Calculated properties

| Compound | Space group | Method | Result |
|---|---|---|---|
| tetragonal Ca2RhIr3P4 | P-4m2, #115 | DFT (r2SCAN) | interband ε2 (0.5 eV) 52; interband ε2 (0.75 eV) 49; interband ε2 (1 eV) 34; interband ε2 (1.25 eV) 25; interband ε2 (1.5 eV) 22; interband ε2 (2 eV) 14 |
| orthorhombic TmRuB2 | Pnma, #62 | DFT (r2SCAN) | quadrupole coupling size (B) 0.344 MHz; highest NQR line (B) 0.186 MHz |
| trigonal KTlPaBr6 | P-31c, #163 | r2SCAN+rVV10 | volume 38.9 Å³/atom |
| monoclinic Ca4RhPt | C2/c, #15 | DFT (r2SCAN) | permittivity at 633 nm (ε1) -4.3; permittivity at 633 nm (ε2) 12 |
| triclinic C5H11F4N2P | P-1, #2 | r2SCAN+rVV10 | hole mass (at 24° from [11−1]) 2.4 m_e; hole mass (at 8° from [1−11]) 12 m_e |
| rhombohedral Y8PdTe4Se3 | R-3m, #166 | r2SCAN+rVV10 | shear modulus 37.8 GPa; Young's modulus 95.7 GPa; Poisson ratio 0.27; density 6.10 g/cm³; hydrostatic bulk modulus 68.2 GPa; universal anisotropy index 1.4 |
| monoclinic Ba4AgI2Br | P2/m, #10 | r2SCAN+rVV10 | plasma frequency 1.85 eV; rms Fermi velocity 3.28 ×10⁵ m/s; resistivity times mean free path 49.3 ×10⁻¹⁶ Ω m²; lowest plasma frequency 1.56 eV; highest plasma frequency 2.17 eV; resistivity times mean free path along best axis 36.5 ×10⁻¹⁶ Ω m² |
| CaMn2HfO6 | R3 | r2SCAN+U | mean Bader charge (Ca) 1.61 e; mean Bader charge (Mn) 1.78 e; mean Bader charge (Hf) 2.67 e; mean Bader charge (O) -1.31 e |